Co3 Rh5 (No. 12), double counting: fixed, bands: r2scan, kelvin: 600 by r2SCAN+DMFT at 600 K with a fixed double counting, paramagnetic → paramagnetic DMFT band gap 0.0 eV, largest PM-state long-lived site magnetic moment along one axis calculated with DMFT 0.81 μB, largest equal-time local moment along one axis in DMFT 1.63 μB
As1 Sc3 Se6 (No. 22) by r2SCAN+rVV10 → heat of formation -1.5 eV atom⁻¹
FeSbO4 (I41md) by r2SCAN+U+rVV10 → bulk elastic modulus 211 GPa
Cu1 Hf1 O3 (No. 185) by r2SCAN+U → ρ_calc 8.50 g cm⁻³, energy above the convex hull of competing phases 92 meV per atom
Li1 N1 O1 Zr1 (No. 59) by r2SCAN+rVV10 → calculated band gap 2.1 eV
Fe2 Ga1 Ir2 Mn3 (No. 115) by r²SCAN → heat of formation -0.3 eV atom⁻¹
Mo1 O7 Pt2 (001) surface (No. 14) by GGA-PBEsol (remark: may be polar) → surface energy σ 1.7 J/m2
Si1 V4 (No. 155) by r²SCAN → heat of formation -0.4 eV atom⁻¹